Calculated properties

ScBiS2, (010) film, about 7 Å thick ({11-20} on the underlying hexagonal axes), with La for the outermost Sc by r2SCAN (remark: doubtful: the cells may differ in a second way, such as a distortion that only some of them made, so their differences needn't come from the stated change) → E_vac − E_CBM 2.6 eV
InGa₆N₇ (space group #146), carbon substitutional on nitrogen (site 1 of 3), sublattice concentration 1/14 by r2SCAN → calculated largest energy gap near the Fermi level 1.088 eV, calculated occupied-unoccupied gap 0.260 eV
(110) Cs₂NaTiCl₆ surface (space group #225), film 10.9 angstroms in thickness by LDA → electron work function 3.9 eV
ScFe₂GeC (space group #63) by HSE06 → net magnetization 1.1 Bohr magnetons per atom
MgCd₄HgTe₆ (space group #8), chlorine substitutional on tellurium (site 1 of 6), sublattice concentration 1/18 by HSE06 (remark: doubtful: it includes the strain energy of another functional's geometry) → substitution energy E_sub 0.5 eV
Sc₄Rh₇Ge₆ (space group #229), hafnium substitutional on scandium, sublattice concentration 1/8 by rev-vdW-DF2 (remark: doubtful: it includes the strain energy of another functional's geometry) → substitution energy E_sub 0.3 eV
In₄FeRu₃Ga₄ (space group #44) by r2SCAN (remark: doubtful: it includes the strain energy of another functional's geometry) → enthalpy of formation 0.0 eV atom⁻¹
Rb₂RuCl₄Br₂ (space group #139) by r2SCAN → cell volume per atom 29 A^3/atom
(101) RhPt₄Al₅ surface (space group #83), film 8.5 angstroms in thickness by r²SCAN+SOC (remark: doubtful: it includes the strain energy of another functional's geometry) → surface energy σ 1.6 J/m^2
La₂CN₃Cl (space group #65), neutral carbon interstitial, 28 atoms per supercell, pure elements as reference by HSE06 → E_form 2.3 eV
(010) SrN₆ surface (space group #70), film 8.6 angstroms in thickness by PET-OMat-S (machine-learned potential) → surface energy σ 0.3 J/m^2
YPtAu2 (space group I4/mmm), (100) surface, 4.1 Å film by SOGGA (remark: doubtful) → density of states N(E) averaged over approximately E_F ± 0.2 eV 0.577 states/eV per atom
HfZn₃AlGa₂ (space group #12) by SevenNet-0 (machine-learned potential) → polycrystalline transverse sound velocity 2.064 km s⁻¹, Debye temperature derived from elastic moduli 261.3 K
In₃Ga₄P₇ (space group #160), silicon substitutional on phosphorus (site 4 of 7), x_Si = 14.3% by r²SCAN+SOC → calculated occupied-unoccupied gap 0.000 eV
(100) copper germanide surface (space group #139), film 11.0 angstroms in thickness by r2SCAN → mean nearest-neighbour (NN) spacing 2.515 Å, film thickness measured between the outermost atomic centers 9.400 Å, minimum nearest-neighbour distance 2.454 Å
Mg₂TiAu₃ (space group #123) by vdW-DF-C09 → density of states N(E) averaged over approximately E_F ± 0.2 eV 0.527 states/eV per atom, spin polarisation of the electronic states near the Fermi level 14.73 %, largest local magnetic moment (spin contribution) 0.765 μ_B
(0001) Ca₂Pd₆Si surface (space group #166), film 20.2 angstroms in thickness by HISS → calculated bandgap 0.0 eV
(100) V₂MoB₄ surface (space group #71), film 6.0 angstroms in thickness by HSE06 (remark: doubtful: it includes the strain energy of another functional's geometry) → surface energy σ 3.8 J/m^2
Hf3CoNi2Al3 (space group P-62m) by r2SCAN → volumetric mass density 9.518 g/cm3, mean nearest-neighbour (NN) spacing 2.549 Å, unit-cell parameter a 6.776 Å, unit-cell edge length c 3.478 Å, avg. distance from Hf to its 11 NNs 2.840 Å
GaPSe4 (space group P-42c), Te substituting for Se, 1 in 32 by HSE06+D3(BJ) → calculated largest energy gap near the Fermi level 2.243 eV, calculated occupied-unoccupied gap 2.243 eV
(010) LaO₂ surface (space group #2), film 12.7 angstroms in thickness by r2SCAN → mean nearest-neighbour (NN) spacing 2.058 Å, film thickness measured between the outermost atomic centers 11.31 Å, minimum nearest-neighbour distance 1.405 Å
BaCo2F6 (space group P-31m), (11-20) surface, 10.6 Å film by r2SCAN → largest local magnetic moment (spin contribution) 2.677 μ_B
SrCu₂SnSb₂ (space group #164), neutral tin on the strontium site, 24-atom host supercell by r2SCAN (remark: doubtful) → density of states N(E) averaged over approximately E_F ± 0.4 eV 0.228 states/eV per atom
(110) Ta₂NbMo₃ surface (space group #123), film 4.5 angstroms in thickness by r2SCAN → calculated bandgap 0.0 eV